1. amorphous Si3N4 with 4.3 NH2 and 4.3 NH per nm², reaction RuCpEt(CO)2 → RuC9H10O2* (in which the surface's Si-N bond parts; RuCpEt(CO)2 = dicarbonyl(cyclopentadienyl)(ethyl)ruthenium), 1.16 nm² cell: r²SCAN+rVV10 (remark: its edge-sharing tetrahedra may be unusually reactive; one patch of a glass that a learned potential made; the slab has a lower form) length of the new O-Si bond in the product 1.67 Å, length of the new C-N bond in the product 1.34 Å
2. Si₃H₈_ads + Cl_ads → SiH₃SiH₂SiH₂_ads + HCl_ads on the Si termination of hexagonal MoSi₂(10-11): harmonic transition-state theory on rev-vdW-DF2 (remark: this method missed its lab check on barriers; a lower path, on which other bonds change too, may exist) log10 of the forward rate constant in s⁻¹ (200 °C, per site at unit coverages) -4.9, log10 of the forward rate constant in s⁻¹ (300 °C, per site at unit coverages) -1.9, log10 of the forward rate constant in s⁻¹ (400 °C, per site at unit coverages) 0.2
3. aqueous-phase Ge-H cleavage reaction between HF and the GeH₂(SiH₃)-H cluster representing SiGe, 1 M etchant, +3 explicit H2O, direct reaction, no adduct formed: r²SCAN-D4/SMD//B3LYP-D4 (remark: this method missed its lab check; the change with temperature is unreliable; ωB97M-V's barriers for Ge and SiGe are far above those from measured etch rates) log10 of the Eyring rate per bond in s⁻¹ (80 °C, 1 mol/L of etchant) -7.7
4. bare MgO(100), surface Mg atom (bonded to 5 O; 2.2 Å below the adsorbate-free surface's top heavy atom) beside reacted SiMe3Cl (split into C3H9Si (on O) and Cl (on Mg)), coverage 0.71 per nm²: HSE06 ΔSCF on r²SCAN+rVV10 geometries (remark: its lab check passed, but had no case like this; other products may be lower) core-level Mg 2p3/2 binding-energy shift (relative to the substrate's own line) 0.52 eV
5. an isolated pair of neutral Nb and Cs atoms, lowest electronic state found, head-on collision, by centre-of-mass energy: scalar-relativistic Hartree-Fock (remark: not checked against measurements) distance of closest approach (at 1 eV) 2.700 Å, distance of closest approach (at 3 eV) 2.286 Å, distance of closest approach (at 10 eV) 1.933 Å, distance of closest approach (at 30 eV) 1.616 Å, distance of closest approach (at 100 eV) 1.285 Å, distance of closest approach (at 300 eV) 0.990 Å
6. amorphous In-Ga-Zn-O (In:Ga:Zn = 1:3:2), O atom (neighbours Ga at 1.85 Å (which has 3 O), Zn at 1.91 Å (5 O), Ga at 2.15 Å (5 O), In at 2.28 Å (6 O); 3.18 Å from the defect) at an O vacancy holding one H (charge 0; as H on metal; the missing O was bonded to 2 Ga and 1 Zn; nearest metals Ga at 1.8 Å, Ga at 1.9 Å, Zn at 2.6 Å, Ga at 3.5 Å and Zn at 3.6 Å): LAK on r²SCAN geometries (remark: a learned potential made the glass; this form is never the stable one in HSE06) net s spin on the atom (in its PAW sphere) 0.005 electrons, net p spin on the atom (in its PAW sphere) 0.053 electrons
7. B3 AlAs, C_As-v_As pair, global-minimum configuration found for each charge state: HSE06 (remark: the pair may not be bound; not checked against measurements) change in formation energy at a hydrostatic volume change of -1.5% (charge -2, Fermi level at the valence band top) -374 meV, change in formation energy at a hydrostatic volume change of +1.5% (charge -2, Fermi level at the valence band top) 344 meV, change in formation energy at -2% biaxial strain in the (001) plane in the most favourable orientation (charge -2, Fermi level at the valence band top) -1082 meV, change in formation energy at +2% biaxial strain in the (001) plane in the most favourable orientation (charge -2, Fermi level at the valence band top) 20 meV, change in formation energy at -1% strain under uniaxial stress along [110] in the most favourable orientation (charge -2, Fermi level at the valence band top) -346 meV, change in formation energy at +1% strain under uniaxial stress along [110] in the most favourable orientation (charge -2, Fermi level at the valence band top) -3 meV
8. decomposition of adsorbed RuH(PF₃)₃ to adsorbed RuH(PF₃)₂ and adsorbed PF₃ on the Ru(0001) surface: optB88-vdW//rev-vdW-DF2 (remark: this method puts whole depositions too far uphill; a bond is so stretched that an adsorbate may be little more than its pieces; a ligand is bound by another atom than usual) reaction energy (each species adsorbed separately) -0.19 eV
9. NH₃/Cl-covered GaN(0001), 3 Cl per 4 top Ga, adsorbed as the whole molecule, 0.95 per square nanometre: HSE06-D3//r²SCAN+rVV10 (remark: not checked against measurements; distant slab atoms move, so it may depend on the cell's size; the slab has an unscreened polarization field; at best metastable, as a reacted form is lower in r2SCAN+rVV10) adsorption energy (negative if bound) -1.48 eV
10. CH₃F_ads on iridium (211): r²SCAN+rVV10//rev-vdW-DF2 (remark: the same calculation in rev-vdW-DF2 missed its lab check) adsorption energy (negative if bound) -0.49 eV, formation energy (against CH4(g), HF(g) and H2(g)) 0.71 eV
11. Mo(110) + 10.7 Br/nm² (adsorbed on the bare surface), removal of one surface atom as MoBr5(g), 0.84 nm² surface cell: RPBE//r²SCAN+rVV10 (remark: not checked against measurements; an upper bound) removal energy (at the easiest site found, with any ligands taken from the surface) 1.17 eV
12. amorphous SiO₂ surface bearing 4.1 OH groups per nm², MoCl5 adsorbed on a full inhibitor layer of acetic acid (bound by AcOH + OH* → C2H3O2* + H2O; 3.4 per nm²), less one molecule per cell,, 1.45 nm² supercell: r²SCAN+rVV10 (remark: not checked against measurements; one patch of a glass that a learned potential made; the slab has a lower form) molecular adsorption energy (negative if bound) -1.14 eV
13. reaction Mo(N(CH3)2)4* → Mo(CH3NCH2)(N(CH3)2)3* + H* on Mo/N-terminated β-Mo2N(001): rev-vdW-DF2 C-H distance in the transition state (breaking bond) 1.57 Å, magnitude of the transition state's imaginary frequency (rigid slab) 980 cm-1, net Bader charge on the adsorbate in the transition state -0.92 e, zero-point correction to the forward barrier -0.15 eV
14. few-layer WSe₂ (5 layers, AbA BcB AbA CaC AbA stacking order), stacking order: bottom → top, anions: uppercase: HSE06 on r²SCAN+rVV10 geometries (remark: not checked against measurements) conduction band minimum relative to the vacuum above (at 0.56 of the way from Γ to K) -3.598 eV, share of the conduction band minimum on layer 1 from the bottom 5 %, share of the conduction band minimum on layer 2 from the bottom 14 %, share of the conduction band minimum on layer 3 from the bottom 31 %, share of the conduction band minimum on layer 4 from the bottom 37 %, share of the conduction band minimum on layer 5 from the bottom 13 %
15. amorphous Ta₂O₅ surface bearing 4.7 OH groups per nm², reaction O-H* + HfCp2Cl2 → O-Hf(C5H5)2Cl* + HCl (HfCp2Cl2 = dichlorobis(cyclopentadienyl)hafnium), 1.27 nm² supercell: optB88-vdW//r²SCAN+rVV10 (remark: not checked against measurements; one patch of a glass that a learned potential made; the slab has a lower form) reaction energy (from the separated reactants to the adsorbed products) -1.11 eV, reaction energy (from the separated reactants to the separated products) -0.65 eV, reaction energy (from the separated reactants to the separated products, with the surface annealed) -0.79 eV, desorption energy of the gaseous product 0.46 eV
16. Y3PbC [Pm-3m], r2SCAN structure: PBEsol + Boltzmann transport with a constant mean free path (remark: not checked against measurements) transverse orbital magnetoresistance Δρ/ρ (averaged over three axes, with field times mean free path at 100 T nm) 0.50 %, transverse orbital magnetoresistance Δρ/ρ (averaged over three axes, with field times mean free path at 1000 T nm) 17 %, longitudinal orbital magnetoresistance Δρ/ρ (averaged over three axes, with field times mean free path at 100 T nm) 0.071 %, longitudinal orbital magnetoresistance Δρ/ρ (averaged over three axes, with field times mean free path at 1000 T nm) 1.4 %
17. removal of one hydrogen atom from an isolated Nb(O)H₂ molecule to leave Nb(O)H: PBE0-D3(BJ)//ωB97X-D3(BJ) (remark: not checked against measurements) bond dissociation energy at 0 K 2.76 eV
18. clean tungsten (110) surface, reaction Mo(C6H6)2 → C12H11Mo* + H* (by C-H scission) at a full inhibitor layer of (dimethylamino)trimethylsilane (bound by SiMe3(NMe2) → SiC5H14N* + ½ H2; 2.0 per nm²), A = 1.48 nm², P = 10 Pa: transition-state theory on rev-vdW-DF2//r²SCAN+rVV10 (remark: not checked against measurements; a structure isn't fully relaxed; the inhibitors move aside, over an unknown barrier; with estimated vibrations) log10 of the reaction probability per collision (250 °C) -14.8
19. monoclinic HfO2 [P21/c], interstitial W, charge -1, spin 1/2, about C1 symmetry: DD-PBE0 on HSE06 geometries net spin on all the Hf atoms 0.04 electrons, net spin on all the O atoms 0.25 electrons, net spin on all the W atoms 0.71 electrons
20. w-AlN:Gd with Gd at 33.3% of cation sites, (0001) film, -2% biaxial strain, one Al₃₂Gd₁₆N₄₈ SQS: PBEsol (remark: not checked against measurements) lattice constant a 3.287 Å, lattice constant c 5.331 Å
21. CoSi2 [Fm-3m], fluorite-type structure, in biaxial tension in (110), equal strains in the plane, free along its normal: RPBE (remark: past the first instability in r2SCAN) mean in-plane true stress (at 13.2% biaxial strain) 16.6 GPa, mean in-plane true stress (at 13.5% biaxial strain) 16.2 GPa, mean in-plane true stress (at 14% biaxial strain) 15.2 GPa
22. single gas-phase pair of neutral Ca and Pd atoms, lowest state found, V(r)/(Z_1Z_2e²/4πε_0r): scalar-relativistic r²SCAN (remark: not checked against measurements) screening function (0.6 Å apart) 0.0421, screening function (0.7 Å apart) 0.0284, screening function (0.8 Å apart) 0.0187, screening function (0.9 Å apart) 0.0126, screening function (1 Å apart) 0.00858, screening function (1.1 Å apart) 0.00589
23. elementary step AlClI₂* → AlI₂* + Cl* at the Al/Sc-terminated (111) surface of Al₃Sc: harmonic transition-state theory on RPBE//rev-vdW-DF2 log10 of the forward rate constant in s⁻¹ (200 °C) 10.4, log10 of the forward rate constant in s⁻¹ (300 °C) 10.8, log10 of the forward rate constant in s⁻¹ (400 °C) 11.1, log10 of the backward rate constant in s⁻¹ (300 °C, per site at unit coverages) 10.9, log10 of the reaction probability per collision from the gas (300 °C) 0.0
24. Al₃Nb [I4/mmm], Si_Nb, D0_22 structure: PBEsol + defect scattering theory (remark: not checked against measurements; only the initial slope, as a whole at.% may add far less; may not be converged with the cell's size) residual resistivity in the dilute limit (averaged over directions) 562 μΩ cm per at.%
25. hydroxylated wurtzite ZnO(0001) surface with a bridging OH density of 5.6 nm⁻², reaction O-H* + Sn(NMe2)4 → O-Sn(NMe2)3* + HNMe2 (first ligand exchange), 1.08 nm² surface cell: r²SCAN+rVV10 (remark: the polar slab has an unscreened field) zero-point correction to the activation barrier (from the adsorbed state) -0.11 eV, zero-point correction to the transition-state energy (relative to the separated reactants) -0.05 eV, zero-point correction to the adsorption energy before reaction 0.06 eV, zero-point correction to the reaction energy (from the separated reactants to the separated products) 0.10 eV
26. cleavage of the Ge–Ge bond in Ge(GeH₃)(OH)₂-GeH₃ (Ge cluster model) by H₃PO₄ in aqueous solution, microsolvated by 3 extra waters, 1 mol/L etchant, associative route: ωB97M-V/C-PCM//B3LYP-D4 (remark: this method missed its lab check) Gibbs energy of the reactant complex relative to the separated reactants (25 °C) 14.5 kJ/mol, Gibbs energy of the first transition state relative to the separated reactants (Ge-O forms and H transfer, 25 °C) 125.0 kJ/mol, Gibbs energy of the first intermediate relative to the separated reactants (adduct, 25 °C) 93.2 kJ/mol, Gibbs energy of the second transition state relative to the separated reactants (Ge-Ge breaks, 25 °C) 143.9 kJ/mol, Gibbs energy of the second intermediate relative to the separated reactants (with the bond broken and a new group on the center, 25 °C) 128.8 kJ/mol, Gibbs energy of the product complex relative to the separated reactants (25 °C) 4.8 kJ/mol
27. am-InGaZnO₄, In atom (with a share of the trapped electrons; neighbours O at 2.08, 2.18, 2.21 and 2.27 Å; nearest metal Zn at 3.02 Å; 1.75 Å from the defect) at an O vacancy (charge 0; the missing O was bonded to 3 In; nearest metals In at 1.7 Å, In at 1.8 Å, In at 2.1 Å, Zn at 3.1 Å and In at 3.2 Å): r²SCAN ΔSCF (remark: not checked against measurements; a learned potential made the glass) core-level In 3d binding-energy shift (relative to its element's mean in the defect-free film) -0.39 eV
28. amorphous In-Ga-Zn-O (In:Ga:Zn = 1:4:1), O atom (bonded to 3 Ga; 3.21 Å from the defect) at interstitial H (charge -1; as H on metal; nearest metals Ga at 1.6 Å, Ga at 2.2 Å, Ga at 3.2 Å, Ga at 3.3 Å and In at 3.4 Å): HSE06 on r²SCAN geometries (remark: such values missed their lab check; a learned potential made the glass; usually not the lowest form at this charge; includes a lasting rearrangement of the glass) quadrupole coupling C_Q of ¹⁷O 5.57 MHz
29. gas-phase reaction TaBr5 + H2S → TaBr4(SH) + HBr: PBE0-D3(BJ) magnitude of the transition state's imaginary frequency 104 cm-1, S-H distance in the transition state (breaking bond) 1.905 Å, Ta-Br distance in the transition state (breaking bond) 3.005 Å, Br-H distance in the transition state (forming bond) 1.532 Å, Ta-S distance in the transition state (forming bond) 2.498 Å
30. ZrSi [Cmcm], jump of one matrix silicon atom into an adjacent vacant silicon site, d = 3.76 Å, Δ(x, y, z) = (0, 0, -1) in fractional coordinates: RPBE + a wind-force scattering model (remark: the same calculation in r2SCAN missed its lab check; its sign is often wrong in transition metals) electron-wind coefficient K, the wind's effective charge times the resistivity (negative if pushed along the electron flow) (current along the jump) 207 μΩ cm
31. an N dangling bond (backed by two Si) near the interface of Si3N4 on Si(001), 4.4 Å into the amorphous Si3N4 from interface 1, total charge 0, reaction: N• + H2 → N-H + H: LC-ωPBE (remark: one path at one site in one model; the products have a lower arrangement; not checked against measurements) energy of the final state relative to the neutral dangling bond alone and H2 in the gas -0.01 eV
32. an O vacancy with added H near the interface of amorphous HfO2 on amorphous In2O3, 6.5 Å into the amorphous In2O3 from interface 1: HSE06 (remark: one site in one model; the passivant doesn't stay bonded at the defect; its depth differs with its charge) net spin moment (charge state +3) 0.00 μB, length of the H atom's shortest bond, to O (charge state +3) 0.983 Å, intrinsic atomic orbital (IAO) charge of the H atom (charge state +3) 0.38 e